First-principles data

ferroelectric lithium tantalate, Be(Li) defect | DD-RSH-CAM | d_min(Be–O), q = +1 1.63 Å | Be displacement from the ideal lattice site, charge state +1 0.54 Å | d_min(Be–O), q = 0 1.59 Å | Be displacement from the ideal lattice site, charge state 0 0.56 Å
YAG (Y3Al5O12) (Ia-3d), Be on Al's site, on the 24d site with 4 O neighbours at a mean 1.77 Å | HSE | d_min(Be–O), q = +3 1.48 Å | Be displacement from the ideal lattice site, charge state +3 1.48 Å | d_min(Be–O), q = +2 1.50 Å | Be displacement from the ideal lattice site, charge state +2 0.61 Å | d_min(Be–O), q = -1 1.71 Å | Be displacement from the ideal lattice site, charge state -1 0.00 Å
Aurivillius-phase SrBi2Ta2O9 (Cmc21), Be on Bi's site | HSE | d_min(Be–O), q = +3 1.53 Å | Be displacement from the ideal lattice site, charge state +3 1.23 Å | d_min(Be–O), q = -1 1.54 Å | Be displacement from the ideal lattice site, charge state -1 1.22 Å